DFT results

We ran HSE06-D3(BJ)//r2SCAN+rVV10 on the reaction Al(Me2amd)2* + F* + H(Me2amd)(g) → Al(Me2amd)3* + HF(g) (Me2amd = N,N'-dimethylacetamidinate) at a top Al atom (originally bonded to 5 F) on α-AlF3(11-20) (cell area 1.39 nm²) (remark: not checked against measurements; a state may be metastable) and found that its ΔE_uptake of the ligand is 1.67 eV.
When the reaction HfCl* + F* + HCl(g) → HfCl2* + HF(g) at a top Hf atom (originally bonded to 6 F) on HfF4(-111) slab (cell area 1.78 nm²) is calculated with r2SCAN+rVV10 (remark: not checked against measurements), the ΔE_uptake of the ligand is 0.22 eV.
We ran HSE06-D3(BJ)//r2SCAN+rVV10 on the reaction Zr(dmae)* + F* + Hdmae(g) → Zr(dmae)2* + HF(g) (dmae = 2-dimethylaminoethoxide) at the added Zr atom (originally bonded to 6 F) on β-ZrF4(100) bearing one additional ZrF4 unit (cell area 1.54 nm²) (remark: not checked against measurements) and found that its ΔE_uptake of the ligand is -0.53 eV.
When the reaction Zr(CF3COO)3* + F* + CF3COOH(g) → Zr(CF3COO)4* + HF(g) at a top Zr atom (originally bonded to 6 F; already out on the surface, 6.4 Å from its lattice site) on fluorinated monoclinic ZrO2(-111), with 18.0 F per nm² (in a rebuilt form of the surface, 1.33 nm² cell) is calculated with rev-vdW-DF2//r2SCAN+rVV10 (remark: not checked against measurements; crowded by its periodic images; includes a rearrangement of the surface; the surface has many rebuilt forms, and lower ones may exist; the surface is metastable, as it has a lower form), the ΔE_uptake of the ligand is -0.29 eV.
We ran r2SCAN+rVV10 on the reaction Sn* + F* + CH3SH(g) → Sn(SCH3)* + HF(g) at a top Sn atom (originally bonded to 5 O and 1 F) on surface-fluorinated rutile-type SnO2(110) with an areal F density of 9.3 nm⁻² (cell area 1.29 nm²) (remark: not checked against measurements; a structure isn't fully relaxed; its electronic state is in doubt; sensitive to the slab's thickness) and found that its ΔE_uptake of the ligand is -0.08 eV.
We ran HSE06-D3(BJ)//r2SCAN+rVV10 on the reaction Ga(NH2)2* + F* + NH3(g) → Ga(NH2)3* + HF(g) at a top Ga atom (originally bonded to 5 F) on GaF3(01-12) at its fivefold site (cell area 2.01 nm²) (remark: not checked against measurements; a state may be metastable) and found that its ΔE_uptake of the ligand is 0.16 eV.